Simulation summary

1. Te-doped 2H-MoS₂ (P63/mmc) with 2.08% of S sites substituted (7.7×10²⁰ cm⁻³), bulk layered host at its undoped r2SCAN+rVV10 lattice constants, regularly spaced neutral dopants, without spin-orbit effects: LAK on r²SCAN+rVV10 geometries (remark: not checked against measurements) calculated host Eg without dopants 1.080 eV, calculated gap between occupied and unoccupied bands of the doped supercell at the sampled k-points 1.027 eV
2. MgZnO₂, Pmc2₁ phase, with 3.12% of O replaced by F (1.3 × 10^21 cm^-3), ordered alloy, periodic array of neutral dopants, site beside 2 Mg and 2 Zn, at the undoped r2SCAN lattice, site symmetry m, no spin-orbit coupling: TASK on r²SCAN geometries (remark: not checked against measurements) calculated host Eg without dopants 3.779 eV
3. heavily Si-doped γ-InSe (R3m), [Si] = 5.3×10²⁰ cm⁻³ (3.12% of In sites), bulk, neutral dopants in a periodic supercell, site with 3 Se and 1 In neighbors above the layer midplane (along z), pristine r2SCAN+rVV10 lattice constants, 3m site symmetry, SOC neglected: HSE06 on r²SCAN+rVV10 geometries (remark: not checked against measurements) calculated host Eg without dopants 1.118 eV
4. anatase-phase TiO₂ (space group I41/amd) with 6.25% of the Ti atoms replaced by Hf (1.8×10²¹ cm⁻³), neutral dopants in a periodic supercell, undoped r2SCAN lattice parameters, without SOC: TASK on r²SCAN geometries (remark: not checked against measurements) calculated host Eg without dopants 2.994 eV, calculated gap between occupied and unoccupied bands of the doped supercell at the sampled k-points 3.036 eV